First-principles data

MgAg4Sn (No. 216), fixed MgCu4Sn cell / GGA-PBEsol / N(E) within ~0.2 eV of E_F: 0.127 states/eV per atom
In4LaY (F-43m) / WC / N(E) within ~0.2 eV of E_F: 0.568 states/eV per atom
orthorhombic OsB2, pressure: 6 GPa / revTPSS / N(E) within ~0.2 eV of E_F: 0.200 states/eV per atom
ZrTaNb2Ge2 (P4mm) / HSE / N(E) within ~0.2 eV of E_F: 0.260 states/eV per atom / elastic stiffness c11: 210.6 GPa / elastic stiffness c12: 223.1 GPa / elastic stiffness c13: 92.92 GPa / elastic stiffness c33: 368.9 GPa / elastic stiffness c44: 5.38 GPa
cubic antiperovskite Mn3CuN / HSE (remark: not the ground state) / N(E) within ~0.2 eV of E_F: 0.125 states/eV per atom / DOS spin polarization near E_F: -40.33 % / largest on-site spin moment: 3.652 Bohr magnetons; vs experiment: Mn3CuN (tetragonal, P4/mmm): ordered moment = 1.12 μB (for Mn, Mn III site, approximate)
RuPtRhAl3 (No. 38) / HSE / N(E) within ~0.2 eV of E_F: 0.252 states/eV per atom
Sr2MgZn (No. 123), shear strain of +2.25% between the [100] and [001] directions / LDA / N(E) within ~0.2 eV of E_F: 0.766 states/eV per atom / average band velocity magnitude at E_F: 4.164 10⁵ m/s
Ta3GeC (Cmcm) / r2SCAN+SOC / N(E) within ~0.2 eV of E_F: 0.380 states/eV per atom
CaAuHg3 (No. 107) / HSE12s / N(E) within ~0.2 eV of E_F: 0.389 states/eV per atom
WC-type HfS (P-6m2), -2.4% biaxial strain in the (11-20) plane / LDA (VWN) / N(E) within ~0.2 eV of E_F: 0.072 states/eV per atom
VMoIrAu (No. 47) / WC / N(E) within ~0.2 eV of E_F: 0.739 states/eV per atom / average band velocity magnitude at E_F: 3.734 10⁵ m/s
Mg3Rh2Cu (Cmmm) / WC / N(E) within ~0.2 eV of E_F: 0.227 states/eV per atom
YAu2As2 (No. 164) / LAK / N(E) within ~0.2 eV of E_F: 0.343 states/eV per atom
PtNiCuAl3 (No. 99) / SCAN / N(E) within ~0.2 eV of E_F: 0.298 states/eV per atom
MgNb2Ni3 (No. 123), under biaxial strain of +1.6% in the (001) plane / r2SCAN+rVV10 / N(E) within ~0.2 eV of E_F: 0.766 states/eV per atom
ScHfAuZn (No. 99) / optB88-vdW (remark: doubtful) / N(E) within ~0.2 eV of E_F: 0.909 states/eV per atom / average band velocity magnitude at E_F: 2.581 10⁵ m/s
Z-phase TaCrN (P4/nmm), +0.5% biaxial strain in the (100) plane / HSE / N(E) within ~0.2 eV of E_F: 0.270 states/eV per atom / strain energy E_s: 1.103 meV per atom / ⟨σ_∥⟩ (tension positive): 3.131 GPa
Mo2TiTe6 (C2/m), on the lattice of Zr2TiTe6 / HSE / N(E) within ~0.2 eV of E_F: 0.356 states/eV per atom
YGe3 (No. 63), under biaxial strain of +1.6% in the (010) plane / GGA-PBEsol / N(E) within ~0.2 eV of E_F: 0.335 states/eV per atom / strain energy E_s: 5.275 meV per atom / ⟨σ_∥⟩ (tension positive): 2.532 GPa
BaScSb (No. 129) / WC / N(E) within ~0.2 eV of E_F: 1.392 states/eV per atom
Cu6In2N (Fm-3m), on the lattice of Ni6In2N / r²SCAN / N(E) within ~0.2 eV of E_F: 0.459 states/eV per atom
In4GeS3 (No. 139) / N12 / N(E) within ~0.2 eV of E_F: 0.261 states/eV per atom
PdPt2Sb2 (No. 166) / WC / N(E) within ~0.2 eV of E_F: 0.371 states/eV per atom
ReB2-type RuB2 / rVV10 / N(E) within ~0.2 eV of E_F: 0.421 states/eV per atom